r2SCAN+rVV10 gives Pnnm FeSe2(010) on Pnma Ca2Ge(100) a work of separation of 1.98 J m⁻², a smallest cross-interface atomic separation of 2.58 Å and an interfacial dipole energy of 3.17 eV. r2SCAN+rVV10 predicts that I4/mmm KrF2(112) on P63/mmc MoSe2(0001) has a work of separation of 0.191 J m⁻², a smallest cross-interface atomic separation of 2.92 Å and an interfacial dipole energy of 0.806 eV. r2SCAN+rVV10 predicts that P21/c As2S3(010) on Fm-3m PbSe(111) has a work of separation of 0.260 J m⁻², a smallest cross-interface atomic separation of 3.21 Å and an interfacial dipole energy of 0.00706 eV. r2SCAN+rVV10 gives BaSnO₃ (110) covered by Rb₂O (110), coincidence cell 3 a work of separation of 0.802 J m⁻², a smallest cross-interface atomic separation of 2.43 Å and an interfacial dipole energy of -2.27 eV. r2SCAN+rVV10 gives Fm-3m SrS(100) on I41/amd LuVO4(110) a work of separation of 0.484 J m⁻², a smallest cross-interface atomic separation of 2.52 Å and an interfacial dipole energy of -0.618 eV. r2SCAN+rVV10 gives Mg (0001) covered by Sn (110), coincidence cell 3 a work of separation of 1.32 J m⁻², a smallest cross-interface atomic separation of 2.89 Å and a Φ(Sn) − Φ(Mg) of 0.707 eV. r2SCAN+rVV10 gives Li₂Te (111) covered by Zn (0001) (remark: this method failed a lab check: work of separation) a work of separation of 0.459 J m⁻². r2SCAN+rVV10 predicts that WC (112̄0) covered by MgPd (110), coincidence cell 4 has a work of separation of 2.97 J m⁻², a smallest cross-interface atomic separation of 2.06 Å and a Φ(MgPd) − Φ(WC) of -0.623 eV. r2SCAN+rVV10 predicts that Fm-3m Cu(110) on P42/mnm GeO2(110) (remark: this method failed a lab check: work of separation) has a work of separation of 1.44 J m⁻². r2SCAN+rVV10 predicts that Rb₂Se (110) covered by Mg (0001), coincidence cell 3 (remark: this method failed a lab check: work of separation) has a work of separation of 0.455 J m⁻². r2SCAN+rVV10 predicts that PbSe (100) covered by BaHBr (001) has a work of separation of 0.403 J m⁻², a smallest cross-interface atomic separation of 3.14 Å and an interfacial dipole energy of 0.192 eV. r2SCAN+rVV10 predicts that Li₂AgSb (110) covered by Ta₂C (0001) (remark: this method failed a lab check: work of separation) has a work of separation of 2.69 J m⁻². r2SCAN+rVV10 predicts that Mo₃Te₄ (101̄1) covered by Ti (0001) has a work of separation of 2.51 J m⁻², a smallest cross-interface atomic separation of 2.61 Å and a Φ(Ti) − Φ(Mo₃Te₄) of -0.422 eV. r2SCAN+rVV10 gives SnO₂ (110) covered by HoAuSn (100), coincidence cell 3 a work of separation of 1.92 J m⁻², a smallest cross-interface atomic separation of 2.15 Å and an interfacial dipole energy of -1.91 eV. r2SCAN+rVV10 predicts that CuInS₂ (110) covered by Cu₃TaS₄ (110) has a work of separation of 0.659 J m⁻², a smallest cross-interface atomic separation of 2.21 Å and an interfacial dipole energy of -0.115 eV. r2SCAN+rVV10 predicts that RbHoSe₂ (0001) covered by Rb₂PbCl₆ (111) has a work of separation of 0.591 J m⁻², a smallest cross-interface atomic separation of 3.17 Å and an interfacial dipole energy of 4.27 eV. r2SCAN+rVV10 gives hexagonal MoS₂ (0001) covered by Ta₂AlC (0001) (remark: this method failed a lab check: work of separation) a work of separation of 2.36 J m⁻². r2SCAN+rVV10 predicts that Ta₂N (0001) covered by HfB₁₂ (111) has a work of separation of 8.59 J m⁻², a smallest cross-interface atomic separation of 2.38 Å and a Φ(HfB₁₂) − Φ(Ta₂N) of 1.22 eV. r2SCAN+rVV10 gives Cu (100) covered by Ni₃C (112̄3), coincidence cell 2 a work of separation of 3.79 J m⁻², a smallest cross-interface atomic separation of 2.01 Å and a Φ(Ni₃C) − Φ(Cu) of 0.548 eV. r2SCAN+rVV10 gives Al (110) covered by Sn (100), coincidence cell 2 a work of separation of 1.26 J m⁻², a smallest cross-interface atomic separation of 2.71 Å and a Φ(Sn) − Φ(Al) of 0.00152 eV. r2SCAN+rVV10 predicts that Pm-3m MgAu(110) on Fd-3m Ge(110) (remark: this method failed a lab check: work of separation) has a work of separation of 1.77 J m⁻². r2SCAN+rVV10 predicts that Pnma Sb2Se3(100) on R-3c Al2O3(0001) has a work of separation of 0.381 J m⁻², a smallest cross-interface atomic separation of 2.55 Å and an interfacial dipole energy of -0.740 eV. r2SCAN+rVV10 predicts that GaAs (110) covered by PaOBr₃ (001) has a work of separation of 0.123 J m⁻², a smallest cross-interface atomic separation of 3.12 Å and an interfacial dipole energy of 0.241 eV. r2SCAN+rVV10 predicts that fcc Co (100) covered by Pd₁₆S₇ (110) has a work of separation of 3.24 J m⁻², a smallest cross-interface atomic separation of 2.36 Å and a Φ(Pd₁₆S₇) − Φ(Co) of 0.548 eV.